We ran r2SCAN+rVV10 shifted to the HSE06 gap on C13H15F3N2OS (P21) and found that its principal refractive index at 589 nm (axis inclined 13° to c) is 1.60, its refractive index n_b at 589 nm is 1.62 and its index of refraction at 12° to the a-axis for a wavelength of 589 nm is 1.72.
When AcTeF (P-6m2) is calculated with r2SCAN+rVV10 shifted to the HSE06 gap, the calculated optical absorption onset relative to E_g is 0.11 eV, the photon energy at which the direct absorption coefficient reaches 10 μm⁻¹ is 3.18 eV, the direct optical absorption coefficient α at λ = 589 nm is 1.7 per μm and the maximum theoretical PV efficiency for a 0.5-micrometer-thick absorber (direct absorption only) is 23.0 %.
We ran r2SCAN+U+rVV10 on Tl2GaCrCl6 (P-1) and found that its electron effective mass m* is 3.60 m_e.
We ran r2SCAN+rVV10 on Sr2MnAs2 (Cmc21) and found that its max. atomic-sphere spin moment m_s is 4.14 μ_B and its min E(other magnetic orders) − min E(altermagnetic orders) is -36 meV per magnetic atom.
We ran r2SCAN on Na3Pu2VSe6 (C2/m) and found that its ΔH_f is -1.6 eV/atom.
When HfTiTe3 (P21/m) is calculated with r2SCAN+rVV10, the modulus of the titanium nuclear quadrupole coupling e²Qq/h is 16.8 MHz and the position of the highest-frequency peak in the titanium NQR spectrum is 3.53 MHz.
We ran r2SCAN on Y2PtAl6Ge4 (R-3m) and found that its real part of the dielectric constant at a wavelength of 633 nm is 13 and its dielectric loss factor ε″ at 633 nm wavelength is 24.
When NbVIrPt (Pmmm) is calculated with r2SCAN, the max. atomic-sphere spin moment m_s is 1.29 μ_B.
We ran r2SCAN on Nb2NiPd (P4/mmm) and found that its ΔH_f is -0.2 eV/atom.
We ran r2SCAN shifted to the HSE06 gap on La5Tc2O12 (C2/m) and found that its principal refractive index at 589 nm (axis inclined 8° to c) is 2.30, its n(589 nm) at 4° from the b axis is 2.65 and its refractive index at 589 nm nearly normal to the bc plane is 2.74.
We ran r2SCAN on TiPd2 (Immm) and found that its absorption cross section per unit volume of a small sphere in water from 400 to 700 nm is 7.9 μm²/μm³ and its absorption cross section per unit volume of a small sphere in water from 700 to 1350 nm is 5.4 μm²/μm³.
When Ti4Sn2BN (P-3m1) is calculated with r2SCAN, the Fermi-level density of states g(E_F) in the presence of SOC is 0.44 per eV per atom.
When Ni2Pd2SnSi (P4mm) is calculated with r2SCAN, the product of resistivity and electron mean free path along the least favourable axis is 31.5 ×10⁻¹⁶ Ω m².
We ran r2SCAN on TiPt2Ga2 (Pmmn) and found that its free-carrier plasma frequency is 3.65 eV, its RMS Fermi velocity is 4.17 ×10⁵ m/s, its λ × ρ_0 is 16.8 ×10⁻¹⁶ Ω m², its minimum plasma frequency is 1.72 eV, its highest plasma frequency ω_p in any direction is 4.49 eV and its product of bulk resistivity and mean free path (ρ_0λ) along the optimal axis is 11.3 ×10⁻¹⁶ Ω m².
When CaCu9Al4 (I4/mcm) is calculated with r2SCAN, the Ca 3d PDOS at E_F (states/eV/Ca atom) is 0.50, the Cu 3d PDOS at E_F (states/eV/Cu atom) is 0.12 and the Al 3p PDOS at E_F (states/eV/Al atom) is 0.66.
When CsKPdF6 (P3m1) is calculated with r2SCAN + SOC, the valence-band spin splitting Δ_v is 6 meV and the conduction band spin-splitting energy is 3 meV.
We ran r2SCAN on Sr3Cu3(PO4)4 (P21/c) and found that its electron density-of-states effective mass is 14 m_e, its effective density of states at the conduction band edge at 300 K is 1.3e+21 cm^-3, its energy separation to the next conduction band of the same spin is 0.00 eV, its opposite-spin CB edge relative to the overall CB minimum is 0.00 eV, its hole effective mass is 4.9 m_e and its hole DOS effective mass is 6.1 m_e.
We ran r2SCAN on Sr2YReO6 double perovskite and found that its abs(m_spin) on Re (SOC) is 0.84 μ_B.
When Na4AlV3O8 (C2/m) is calculated with r2SCAN+U, the electron effective mass m* is 4.20 m_e.
We ran r2SCAN on Mg4MoPt15 (P4/mmm) and found that its Mo 4d PDOS at E_F (states/eV/Mo atom) is 1.06 and its Pt 5d PDOS at E_F (states/eV/Pt atom) is 0.78.
When MgCoP2O7 (P21/c) is calculated with r2SCAN+U, the EFG V_zz (Mg) is 2.37 ×10²¹ V/m², the electric field gradient asymmetry η at the magnesium nucleus is 0.09, the modulus of the magnesium nuclear quadrupole coupling e²Qq/h is 11.4 MHz, the position of the highest-frequency peak in the magnesium NQR spectrum is 3.42 MHz, the EFG V_zz (Co) is 8.70 ×10²¹ V/m² and the electric field gradient asymmetry η at the cobalt nucleus is 0.57.
When SrLaCoMnO6 (Cm) is calculated with r2SCAN+U, the EFG V_zz (Sr) is -1.95 ×10²¹ V/m², the electric field gradient asymmetry η at the strontium nucleus is 0.17, the modulus of the strontium nuclear quadrupole coupling e²Qq/h is 14.4 MHz, the position of the highest-frequency peak in the strontium NQR spectrum is 2.39 MHz, the EFG V_zz (La) is -3.90 ×10²¹ V/m² and the electric field gradient asymmetry η at the lanthanum nucleus is 0.02.
We ran r2SCAN on PdPtZn (Cmmm) (remark: metallic, and in good metals electrons carry most of the heat) and found that its bulk/shear modulus ratio is 3.43, its longitudinal sound velocity v_L is 4.36 km/s, its shear wave velocity is 2.00 km/s, its mean sound velocity v_m is 2.25 km/s, its θ_D is 276 K and its minimum lattice thermal conductivity κ_min is 0.79 W/m-K.
When RbCuIrCl6 (C2) is calculated with r2SCAN+rVV10 shifted to the HSE06 gap, the calculated optical absorption onset relative to E_g is 0.06 eV, the photon energy at which the direct absorption coefficient reaches 10 μm⁻¹ is 1.88 eV and the maximum theoretical PV efficiency for a 0.5-micrometer-thick absorber (direct absorption only) is 20.9 %.
When La3Pd2AgIn3 (P-62m) is calculated with r2SCAN, the EFG V_zz (La) is -5.12 ×10²¹ V/m², the electric field gradient asymmetry η at the lanthanum nucleus is 0.23, the modulus of the lanthanum nuclear quadrupole coupling e²Qq/h is 25.5 MHz, the position of the highest-frequency peak in the lanthanum NQR spectrum is 5.44 MHz, the EFG V_zz (Pd) is 16.9 ×10²¹ V/m² and the electric field gradient asymmetry η at the palladium nucleus is 0.00.
When AgTe2Se3 (I4/mmm) is calculated with r2SCAN+rVV10, the minimum Ag–Se interatomic distance is 2.67 Å and the minimum Te–Se interatomic distance is 2.80 Å.
When CuMnIn2Te4 (I-42m) is calculated with r2SCAN+rVV10, the Mn local moment is 4.19 μ_B and the In local moment is -0.04 μ_B.
We ran HSE06 on ZrP2S8 (P-4n2) and found that its calculated bandgap energy is 2.2 eV.
We ran r2SCAN on Ho2OsGe2 (C2/m) (remark: metallic, and in good metals electrons carry most of the heat) and found that its electronic contribution to the thermal conductivity at 300 K (Wiedemann–Franz law) is 4.8 W/m-K, its bulk/shear modulus ratio is 1.80, its longitudinal sound velocity v_L is 4.25 km/s, its shear wave velocity is 2.40 km/s, its mean sound velocity v_m is 2.67 km/s, its θ_D is 292 K and its minimum lattice thermal conductivity κ_min is 0.68 W/m-K.
When NiZnSb2 (P-3m1) is calculated with r2SCAN, the reflectance dip wavelength is 440 nm and the reflectance at the local minimum of the reflection spectrum is 52 %.
We ran r2SCAN+U on K3Cu2CrCl9 (C2/m) and found that its minimum Cu–Cl interatomic distance is 2.26 Å, its minimum Cr–Cl interatomic distance is 2.35 Å and its minimum K–Cl interatomic distance is 3.20 Å.
We ran r2SCAN on TiCoRhSn (F-43m) and found that its reflectance dip wavelength is 500 nm and its reflectance at the local minimum of the reflection spectrum is 47 %.